Computed values

The (010) facet of ordered AlP$_{0.2}$As$_{0.6}$Sb$_{0.2}$ [Cm, #8] (8.1 Å thick) was studied in DFT-LDA, where its ionization energy equals 5.42 eV.
The (010) facet of AgAlSSe [Cc, #9] (4.2 Å thick) was studied in GGA-PBE, where its ionization energy equals 6.20 eV.
A sheet of CrOCl was studied in vdW-DF-C09, where its ionization energy equals 5.45 eV.
The (001) surface of SiGe [Pmma] (22.4 Å film, hydrogen-capped) was studied in vdW-DF2, where its ionization energy equals 4.92 eV.
A sheet of In2GaSe2S [Cm] (1 layer) was studied in PBE+D3(BJ) (remark: doubtful), where its ionization energy equals 5.89 eV.
Within GGA-PBE, the (001) surface of monoclinic AlNbO4 [C2/m] (18.5 Å film) is found to have an ionization energy of 6.84 eV.
Within DFT-LDA, the (010) facet of In$_3$PAs$_2$ [Imm2, #44] (6.3 Å thick) is found to have an ionization energy of 5.20 eV.
The (0001) facet of 4H-germanium [P6$_3$/mmc, #194] (13.4 Å layer with hydrogen surface passivation) was studied in DFT-LDA, where its ionization energy equals 3.86 eV.